Simulation summary

boron nitride (BN) in F-43m, Zn interstitial defect, defect charge of +2 by r²SCAN => on-site IFC of Zn (softest axis) 12.2 eV/Å², on-site force constant of Zn along the intermediate principal axis 32.5 eV/Å², maximum principal value of the onsite force-constant tensor Φ_ii of the zinc atom 47.2 eV/Å²
cubic boron monoarsenide, Zn at the B position, defect charge of -1 by r²SCAN => on-site IFC of Zn (isotropic) 15.0 eV/Å²
diamond cubic Si in Fd-3m, interstitial Zn, neutral by PBEsol (remark: from a small supercell, whose images affect the defect strongly) => on-site IFC of Zn (isotropic) 5.8 eV/Å²
zinc-blende GaSb in F-43m, Zn on Ga's site, charge -1 by r²SCAN => on-site IFC of Zn (isotropic) 6.1 eV/Å²